Calculated properties

Compound & Symmetry & Theory & Result \\
\hline
Ag3Bi2SnTe6 & C2/m & r2SCAN+rVV10 & electrons per atom (filled shells, Ag 4d) 9.9; band centre from the Fermi level (filled shells, Ag 4d) -4.29 eV; electrons per atom (filled shells, Bi 6s) 2.0; band centre from the Fermi level (filled shells, Bi 6s) -11.05 eV; electrons per atom (filled shells, Bi 6p) 2.6; electrons per atom (filled shells, Sn 5s) 1.8 \\
Ba2AlS4 & P-1, no. 2 & r2SCAN+rVV10 & electrons per atom (filled shells, Ba 5p) 6.0; band centre from the valence band top (filled shells, Ba 5p) -12.07 eV; electrons per atom (filled shells, Al 3p) 1.7; electrons per atom (filled shells, S 3p) 5.0; band centre from the valence band top (filled shells, S 3p) -2.00 eV \\
CsNbO(SO4)2 & Pnma, no. 62 & r2SCAN & electrons per atom (filled shells, Cs 5p) 6.0; band centre from the valence band top (filled shells, Cs 5p) -5.14 eV; electrons per atom (filled shells, Nb 4d) 2.6; band centre from the valence band top (filled shells, Nb 4d) -3.63 eV; electrons per atom (filled shells, S 3p) 1.2; band centre from the valence band top (filled shells, S 3p) -6.05 eV \\
Cs2RbSnF6 & R-3m, no. 166 & r2SCAN & electrons per atom (filled shells, Sn 5p) 0.7; band centre from the valence band top (filled shells, Sn 5p) -5.44 eV; electrons per atom (filled shells, F 2p) 5.7; band centre from the valence band top (filled shells, F 2p) -4.32 eV \\
Ca2Pd3As & R-3m, no. 166 & r2SCAN & electrons per atom (filled shells, Pd 4d) 9.4; band centre from the Fermi level (filled shells, Pd 4d) -3.30 eV; electrons per atom (filled shells, As 4s) 1.7; band centre from the Fermi level (filled shells, As 4s) -11.71 eV; electrons per atom (filled shells, As 4p) 3.9; band centre from the Fermi level (filled shells, As 4p) -4.18 eV \\
AgHg2PaI6 & P-3m1 & r2SCAN+rVV10 & electrons per atom (filled shells, Ag 4d) 9.9; band centre from the valence band top (filled shells, Ag 4d) -3.15 eV; electrons per atom (filled shells, Hg 5d) 10; band centre from the valence band top (filled shells, Hg 5d) -4.14 eV; electrons per atom (filled shells, Pa 6d) 2.9; electrons per atom (filled shells, Pa 5f) 1.8 \\
C4H2N3O4Rb & P2_1/c, no. 14 & r2SCAN+rVV10 & electrons per atom (filled shells, Rb 4p) 6.0; band centre from the valence band top (filled shells, Rb 4p) -8.03 eV; electrons per atom (filled shells, C 2p) 2.3; band centre from the valence band top (filled shells, C 2p) -5.62 eV; electrons per atom (filled shells, O 2p) 4.7; band centre from the valence band top (filled shells, O 2p) -2.81 eV \\
CsK3Cu2P2 & Pm, no. 6 & r2SCAN+rVV10 & electrons per atom (filled shells, Cs 5p) 5.9; band centre from the valence band top (filled shells, Cs 5p) -9.68 eV; electrons per atom (filled shells, K 3p) 6.0; band centre from the valence band top (filled shells, K 3p) -15.04 eV; electrons per atom (filled shells, Cu 3d) 9.8; band centre from the valence band top (filled shells, Cu 3d) -2.17 eV \\
LiVO2 & C2/m, no. 12 & r2SCAN+U & electrons per atom (filled shells, V 3d) 3.2; band centre from the valence band top (filled shells, V 3d) -2.65 eV; electrons per atom (filled shells, O 2p) 5.1; band centre from the valence band top (filled shells, O 2p) -4.51 eV \\
C13H10AgF3N4O3S & P-1, no. 2 & r2SCAN+rVV10 & electrons per atom (filled shells, N 2p) 3.4; band centre from the valence band top (filled shells, N 2p) -4.68 eV; electrons per atom (filled shells, H 1s) 0.7; band centre from the valence band top (filled shells, H 1s) -6.49 eV; electrons per atom (filled shells, S 3p) 1.4; band centre from the valence band top (filled shells, S 3p) -6.93 eV \\
SrAs2P & C2/m & r2SCAN & electrons per atom (filled shells, As 4s) 1.7; band centre from the Fermi level (filled shells, As 4s) -11.28 eV; electrons per atom (filled shells, As 4p) 3.8; band centre from the Fermi level (filled shells, As 4p) -3.49 eV; electrons per atom (filled shells, P 3p) 3.4; band centre from the Fermi level (filled shells, P 3p) -4.89 eV \\
Ir3Zn & C2/m & r2SCAN & electrons per atom (filled shells, Ir 5d) 8.0; band centre from the Fermi level (filled shells, Ir 5d) -3.54 eV; electrons per atom (filled shells, Zn 3d) 10; band centre from the Fermi level (filled shells, Zn 3d) -7.45 eV \\
Ca5PdZn4 & P4/mmm, no. 123 & r2SCAN & electrons per atom (filled shells, Pd 4d) 9.7; band centre from the Fermi level (filled shells, Pd 4d) -2.78 eV; electrons per atom (filled shells, Zn 3d) 10; band centre from the Fermi level (filled shells, Zn 3d) -7.19 eV \\
Tl2TiBr5Cl & I4mm, no. 107 & r2SCAN+rVV10 & electrons per atom (filled shells, Tl 6s) 2.0; band centre from the valence band top (filled shells, Tl 6s) -3.46 eV; electrons per atom (filled shells, Tl 6p) 0.7; electrons per atom (filled shells, Ti 3d) 2.5; electrons per atom (filled shells, Br 4p) 5.3; band centre from the valence band top (filled shells, Br 4p) -1.68 eV \\
LaCoSn3 & I4mm, no. 107 & r2SCAN & electrons per atom (filled shells, La 5d) 2.2; band centre from the Fermi level (filled shells, La 5d) -2.68 eV; electrons per atom (filled shells, La 4f) 0.2; band centre from the Fermi level (filled shells, La 4f) -1.40 eV; electrons per atom (filled shells, Co 3d) 8.1; band centre from the Fermi level (filled shells, Co 3d) -1.61 eV \\
C11H10F3IN2O3S & P-1, no. 2 & r2SCAN+rVV10 & electrons per atom (filled shells, F 2p) 5.1; band centre from the valence band top (filled shells, F 2p) -5.84 eV \\
CaCuAu3 & I4mm & r2SCAN & electrons per atom (filled shells, Cu 3d) 9.8; band centre from the Fermi level (filled shells, Cu 3d) -2.83 eV; electrons per atom (filled shells, Au 5d) 9.8; band centre from the Fermi level (filled shells, Au 5d) -4.73 eV \\
Sc6In5Sn & Immm & r2SCAN & electrons per atom (filled shells, Sc 3d) 1.9; band centre from the Fermi level (filled shells, Sc 3d) -1.48 eV; electrons per atom (filled shells, In 5s) 1.2; band centre from the Fermi level (filled shells, In 5s) -5.96 eV; electrons per atom (filled shells, In 5p) 2.4; band centre from the Fermi level (filled shells, In 5p) -2.65 eV \\
YZrPb & P4/nmm, no. 129 & r2SCAN & electrons per atom (filled shells, Pb 6p) 3.2; band centre from the Fermi level (filled shells, Pb 6p) -2.27 eV \\
C13H12ClN3O3S & P-1 & r2SCAN+rVV10 & electrons per atom (filled shells, C 2p) 2.7; band centre from the valence band top (filled shells, C 2p) -4.99 eV; electrons per atom (filled shells, H 1s) 0.6; band centre from the valence band top (filled shells, H 1s) -5.90 eV; electrons per atom (filled shells, O 2p) 4.7; band centre from the valence band top (filled shells, O 2p) -3.60 eV \\
Zr5Mn4Rh & P4/mmm, no. 123 & r2SCAN & electrons per atom (filled shells, Zr 4d) 3.2; band centre from the Fermi level (filled shells, Zr 4d) -2.04 eV; electrons per atom (filled shells, Mn 3d) 5.6; band centre from the Fermi level (filled shells, Mn 3d) -2.78 eV; electrons per atom (filled shells, Rh 4d) 8.3; band centre from the Fermi level (filled shells, Rh 4d) -3.17 eV \\
Ba4Cr2US9 & P321 & r2SCAN+rVV10 & electrons per atom (filled shells, Ba 5p) 6.0; band centre from the valence band top (filled shells, Ba 5p) -12.89 eV; electrons per atom (filled shells, Cr 3d) 4.7; band centre from the valence band top (filled shells, Cr 3d) -2.62 eV; electrons per atom (filled shells, U 6d) 2.5; electrons per atom (filled shells, U 5f) 2.9 \\
KNaBr2 & R-3m, no. 166 & r2SCAN+rVV10 & electrons per atom (filled shells, K 3p) 6.0; band centre from the valence band top (filled shells, K 3p) -11.52 eV; electrons per atom (filled shells, Br 4p) 5.8; band centre from the valence band top (filled shells, Br 4p) -0.69 eV \\
TaNbMnB4 & Imm2, no. 44 & r2SCAN & electrons per atom (filled shells, B 2p) 2.5; band centre from the Fermi level (filled shells, B 2p) -5.46 eV \\
C18H9Cl3N6O3 & P-1 & r2SCAN+rVV10 & electrons per atom (filled shells, N 2p) 3.5; band centre from the valence band top (filled shells, N 2p) -3.89 eV; electrons per atom (filled shells, Cl 3p) 5.1; band centre from the valence band top (filled shells, Cl 3p) -3.18 eV \\
Er3CuSiS7 & P6_3, no. 173 & r2SCAN & electrons per atom (filled shells, Er 5d) 1.8; electrons per atom (filled shells, Cu 3d) 9.7; band centre from the valence band top (filled shells, Cu 3d) -1.84 eV; electrons per atom (filled shells, Si 3p) 2.2; electrons per atom (filled shells, S 3p) 4.7; band centre from the valence band top (filled shells, S 3p) -2.88 eV \\
Ba7B4Se13 & C2/c, no. 15 & r2SCAN+rVV10 & electrons per atom (filled shells, Ba 5p) 6.0; band centre from the valence band top (filled shells, Ba 5p) -12.19 eV; electrons per atom (filled shells, B 2p) 2.3; electrons per atom (filled shells, Se 4p) 4.9; band centre from the valence band top (filled shells, Se 4p) -1.68 eV \\
AgAuIn2S4 & I-42m & r2SCAN+rVV10 & electrons per atom (filled shells, In 5p) 1.5; electrons per atom (filled shells, S 3p) 4.7; band centre from the valence band top (filled shells, S 3p) -3.62 eV \\
NbV2Ir & Ama2, no. 40 & r2SCAN & electrons per atom (filled shells, Nb 4d) 4.4; band centre from the Fermi level (filled shells, Nb 4d) -2.68 eV; electrons per atom (filled shells, V 3d) 3.9; band centre from the Fermi level (filled shells, V 3d) -1.88 eV; electrons per atom (filled shells, Ir 5d) 7.8; band centre from the Fermi level (filled shells, Ir 5d) -3.87 eV \\
CsTiI3 & C2/c, no. 15 & r2SCAN+U+rVV10 & electrons per atom (filled shells, Cs 5p) 6.0; band centre from the valence band top (filled shells, Cs 5p) -8.73 eV; electrons per atom (filled shells, Ti 3d) 2.7; band centre from the valence band top (filled shells, Ti 3d) -1.10 eV; electrons per atom (filled shells, I 5p) 5.5; band centre from the valence band top (filled shells, I 5p) -2.69 eV \\
Ag3Zn & P4/mmm, no. 123 & r2SCAN & electrons per atom (filled shells, Ag 4d) 9.9; band centre from the Fermi level (filled shells, Ag 4d) -5.00 eV; electrons per atom (filled shells, Zn 3d) 10; band centre from the Fermi level (filled shells, Zn 3d) -7.82 eV \\
fergusonite-type europium tantalate & - & r2SCAN & electrons per atom (filled shells, Eu 5d) 1.1; band centre from the valence band top (filled shells, Eu 5d) -3.23 eV; electrons per atom (filled shells, Eu 4f) 6.2; band centre from the valence band top (filled shells, Eu 4f) -0.91 eV; electrons per atom (filled shells, Ta 5d) 2.4; band centre from the valence band top (filled shells, Ta 5d) -3.74 eV \\